Crystal & Space group & System & Theory & Remark & Result \\
\hline
RuPdAs(110) surface & #216 & slab thickness = 12.1 Å & r²SCAN & - & mean distance to the nearest neighbour 2.450 Å; distance between the film's outermost nuclei 10.22 Å; shortest distance between two atoms 2.394 Å \\
ordered Cd₀.₆Zn₀.₄S₀.₆Te₀.₄(010) surface & #8 & slab thickness = 4.2 Å & GGA-PBEsol & - & ionization energy 5.72 eV \\
SnAsSe₃ & #160 & 2D sheet, thickness 1 layer & PET-OMat-S (machine-learned potential) & doubtful: it includes the strain energy of another functional's geometry & formation energy -0.22 eV/atom \\
BaCoSO & #11 & Sr_Ba, substituted fraction x = 1/8 & GGA-PBEsol & - & substitution energy 0.11 eV \\
EuCdSn & #186 & - & GGA-PBEsol & - & lattice constant a 4.887 Å; lattice constant c 7.591 Å; density 8.105 g/cm³; mean distance to the nearest neighbour 2.999 Å; shortest distance between two atoms 2.889 Å \\
ordered Ba₀.₅Ca₀.₅As(112̄0) surface & #187 & slab thickness = 9.5 Å & r²SCAN & - & mean distance to the nearest neighbour 2.804 Å; distance between the film's outermost nuclei 7.292 Å; shortest distance between two atoms 2.531 Å \\
Cs4Cu2SbBi & Amm2 & neutral Cs vacancy (16-fold site), 32-atom cell & r²SCAN & - & net spin moment of the cell 1 μB; largest spin moment on one atom 0.049 μB \\
juangodoyite Na₂CuC₂O₆ & #14 & Mn_Na, substituted fraction x = 1/8 & r²SCAN & doubtful: the moment doesn't fit the electron count, so bands are partly filled on this k-mesh & net spin moment of the cell 7.466 μB; largest spin moment on one atom 4.556 μB \\
CsCl-type LaTl & #221 & - & GGA-PBEsol & - & computed band gap 0.00 eV \\
BaCN₂ & #167 & Pb_Ba, substituted fraction x = 1/12 & PET-OMAD-S (machine-learned potential) & - & substitution energy 3.74 eV \\
ordered Mg₀.₈Zn₀.₂In(110) surface & #123 & slab thickness = 8.9 Å & BEEF-vdW & - & work function 4.13 eV \\
HgB₂C₈N₈ & #164 & neutral V_B, 38-atom simulation cell & MS0 & - & computed widest gap near the Fermi level 1.960 eV \\
NbMo₅ & #12 & - & TM & - & density of states within about 0.4 eV of the Fermi level 0.579 states/eV per atom \\
LaGe(100) surface & #63 & slab thickness = 6.8 Å & r²SCAN & - & density of states within about 0.2 eV of the Fermi level 0.899 states/eV per atom \\
WAs₂ & #12 & - & HSE12 & - & density of states within about 0.4 eV of the Fermi level 0.253 states/eV per atom \\
SrY₂O₄ & #141 & K_Sr, substituted fraction x = 1/4 & AM05 & - & net spin moment of the cell 1 μB; largest spin moment on one atom 0.161 μB \\
ScHfZr₆ & #38 & Ti_Hf, substituted fraction x = 1/4 & HSE06 & - & density of states within about 0.4 eV of the Fermi level 0.598 states/eV per atom \\
TaNb3P4 & Cm & Zr substituting for Ta (site 2 of 2), 1 in 4 & HSE12s & doubtful: the average over energy may be far from the value at the Fermi level itself, and can even change the other way & density of states within about 0.4 eV of the Fermi level 0.227 states/eV per atom \\
Ge₂TiSiO₈ & #47 & - & SevenNet-0 (machine-learned potential) & - & formation energy -2.22 eV/atom \\
HfRuGe & #9 & - & HSE06 & - & density of states within about 0.4 eV of the Fermi level 0.251 states/eV per atom \\
Cr5MnSi2 & P-4m2 & - & r²SCAN & - & density of states within about 0.4 eV of the Fermi level 0.718 states/eV per atom \\
PdZn₃(100) surface & #139 & slab thickness = 7.5 Å & r²SCAN & - & work function 4.33 eV \\
Zr₃Ga₅ & #63 & Hg_Ga (site 1 of 3), substituted fraction x = 1/20 & HSE06 & - & substitution energy 1.00 eV \\
ordered Zr₀.₅Ti₀.₅Fe(110) surface & #123 & slab thickness = 8.5 Å & r²SCAN & - & mean distance to the nearest neighbour 2.488 Å; distance between the film's outermost nuclei 6.864 Å; shortest distance between two atoms 2.417 Å \\